Calculated properties

## monoclinic ZrO2(11-1)/CsPbF3(100) heterojunction
r2SCAN+rVV10 with HSE06 band edges results
remark: this method missed its lab check
conduction offset (film less substrate): 0.92 eV

## BAs (F-43m), N migration by the vacancy mechanism, zinc-blende, on As's site, paired with a vacancy of As, charge -1
DFT-r2SCAN results
remark: In r2SCAN the search met a form with two or more host atoms on other elements' sites, 4.0 eV under the path's top; The lowest form's or the saddle's largest moves, in the smaller cell and then in HSE06, add up to over 0.8 Å, so HSE06's value is less sure; At the highest saddle the closed shell isn't the lowest electronic state; If the spin changes on the way, to 2 unpaired electrons, the barrier in r2SCAN could be as low as 6.27 eV
migration barrier (in all three dimensions): 6.57 eV

## orthorhombic La4PdN2 (Cmcm)
DFT-r2SCAN results
resistivity times mean free path along worst axis: 94.1 ×10⁻¹⁶ Ω m²

## cubic Rb2B12H12 (Fm-3), free holes
HSE06 + SOC results
remark: The holes are so heavy that they may hop rather than move in bands, which the calculation assumes
Seebeck coefficient at 900 K (doping 1e+18 per cm³): 1005 μV/K
Seebeck coefficient at 900 K (doping 1e+19 per cm³): 807 μV/K
Seebeck coefficient at 900 K (doping 1e+20 per cm³): 608 μV/K
Seebeck coefficient at 900 K (doping 1e+21 per cm³): 410 μV/K

## monoclinic Sr4SeS3 (C2/m), Se interstitial, in the growth that favours it most
r2SCAN+rVV10 with HSE06 band edges results
formation energy with Fermi level at valence band top (charge +1): 1.23 eV
formation energy with Fermi level at valence band top (charge 0): 1.61 eV
formation energy with Fermi level at valence band top (charge -2): 7.90 eV

## rhombohedral Sb2TeSe2 (R3m), Sn-on-Sb substitution, site 3a at 0 0 0.21
DFT-HSE06 results
transition level above valence band (0/-1): 0.00 eV
transition level below conduction band (0/-1): 0.64 eV

## cubic Yb4Rh7As6 (Im-3m)
DFT-r2SCAN results
rms Fermi velocity: 1.18 ×10⁵ m/s
resistivity times mean free path: 23.2 ×10⁻¹⁶ Ω m²
spin polarisation of current: 39 %

## tetragonal YMnRhGe2 (I-4m2)
r2SCAN + SOC results
orbital moments (spins along [1 0 −0.30], Mn): 0.021 μB
orbital moments (spins along b, Mn): 0.019 μB

## rhombohedral La7TcCl12 (R-3)
r2SCAN+rVV10 results
electron mass (in the ab plane): 47 m_e
electron mass (along c): 0.85 m_e

## Sc2HfFe (Cmcm)
r2SCAN + SOC results
magnetic anisotropy constant: 0.79 MJ/m³
magnetic anisotropy energy: 0.40 meV per magnetic atom

## Hf2IrGa2 (P4/mnc), 193Ir Mössbauer spectrum
DFT-r2SCAN results
quadrupole splitting (Ir): 0.82 mm/s
field gradient Vzz (Ir): 5.31 ×10²¹ V/m²
field gradient's asymmetry (Ir): 0.00

## Sr2IrZn (Amm2), 193Ir Mössbauer spectrum
DFT-r2SCAN results
quadrupole splitting (Ir): 1.66 mm/s
field gradient Vzz (Ir): 10.4 ×10²¹ V/m²
field gradient's asymmetry (Ir): 0.44

## Al0.125Ga0.875N/In0.25Al0.75N on GaN(0001)
HSE06 + SOC results
remark: this method failed a lab check: barrier for holes
hole barrier from the first layer into the second: 0.205 eV

## rhombohedral Bi3AsTe6 (R3m), electrons in the conduction band
r2SCAN + SOC results
remark: The undoped crystal's own electrons and holes change the coefficient by 10 μV/K or more up to 10¹⁹ per cm³ at 300 K, up to 10¹⁹ at 600 K and up to 10²⁰ at 900 K, and the second set's often at heavier doping and lower temperature too. Those values, of which some even have their sign reversed, hang on the gap, and on giving electrons and holes the same relaxation time. r2SCAN usually makes a gap too narrow. HSE06 gives these bands a gap of 0.07 eV
highest power factor over relaxation time (with a coefficient of at least 100 microvolt per K, 600 K): 9.9 ×10¹⁰ W/(m K² s)
highest power factor over relaxation time (with a coefficient of at least 100 microvolt per K, 900 K): 16 ×10¹⁰ W/(m K² s)

## tetragonal C16H24AgKN4O12 (I4/m), electrons in the conduction band
HSE06 + SOC results
remark: The electrons are so heavy that they may hop rather than move in bands, which the calculation assumes
Seebeck coefficient at 300 K (doping 1e+21 per cm³): -87 μV/K

## triple perovskite NaBa3Ir2O9 (P63/mmc)
DFT-r2SCAN results
quadrupole coupling size (Ir): 291 MHz
highest NQR line (Ir): 146 MHz